Calculated properties

Calculations on PbGe$_{5}$ in P3m1, trigonal with GGA-PBE yield a calculated density of 5.859 g/cm³, a ⟨d$_{NN}$⟩ of 2.541 Å, a cell length a of 4.214 Å, a c of 10.51 Å and an average distance from the Pb site to its 4 nearest neighbors of 2.714 Å.
Calculations on LuNi$_{2}$Si$_{2}$ in I4/mmm, tetragonal with GGA-PBE yield a calculated density of 7.921 g/cm³, a ⟨d$_{NN}$⟩ of 2.437 Å, a cell length a of 3.920 Å, a c of 9.511 Å and an average distance from the Lu site to its 16 nearest neighbors of 3.048 Å.